LaNb3S6 (lanthanum niobium sulfide) (space group P6_322), temperature: 900, carriers: holes, doping: 19; r2SCAN meta-GGA; AMSET-calculated p-type mobility at 900 K along the axis with the second-highest mobility: 17 cm²/(V s); POP share of the total hole scattering rate at 900 K (pure crystal): 97 %; Fröhlich scattering rate for holes in the pristine material at 900 K: 147.2 per ps; μ_p from AMSET at 900 K and 10¹⁹ holes/cm³: 11 cm²/(V s); hole conductivity σ_p from AMSET (10¹⁹ holes/cm³, 900 K): 18 S/cm; peak thermoelectric power factor (PF) for holes along the most favorable axis calculated with AMSET at 900 K: 26.1 μW/(cm K²)
ThIrSb (thorium iridium antimonide) (space group F-43m), temperature: 900, carriers: holes, doping: 19; r2SCAN meta-GGA; AMSET-calculated p-type mobility at 900 K along the axis with the second-highest mobility: 19 cm²/(V s); POP share of the total hole scattering rate at 900 K (pure crystal): 84 %; Fröhlich scattering rate for holes in the pristine material at 900 K: 93.0 per ps; μ_p from AMSET at 900 K and 10¹⁹ holes/cm³: 18 cm²/(V s); hole conductivity σ_p from AMSET (10¹⁹ holes/cm³, 900 K): 49 S/cm; peak thermoelectric power factor (PF) for holes along the most favorable axis calculated with AMSET at 900 K: 96.0 μW/(cm K²)